crystal  system  method  remark  H binding energy, interstitial reference 5.1 Å into the GaN (positive = bound), n-type limit with EF at the GaN CBM [eV]
a Ga vacancy with added H near the interface of Al2O3 on GaN(0001)  3.4 Å into the GaN from interface 1, the Ga face, (0001), of GaN against Al2O3  DFT-HSE06  one site in one model; not checked against measurements  2.93